compound	symmetry	case	functional	formation enthalpy [eV]
Ba2SrReO6	No. 12	neutral point defect Cu(i), 30-site supercell, all Δμ = 0 relative to the elemental phases	SevenNet-0 (machine-learned potential)	3.0